Q: What does RPBE give for the Σ7 (321)[-111] symmetric tilt grain boundary in bcc Mo (remark: not checked against measurements)?
A: The work of separation (W$_{sep}$) is 3.90 J/m^2.

Task: estimate the DFT-PBEsol result for the Σ21(4$\bar{2}$1)[11$\bar{2}$] STGB in fcc Rh (remark: not checked against measurements).
Answer: work of separation (W$_{sep}$) 4.35 J/m^2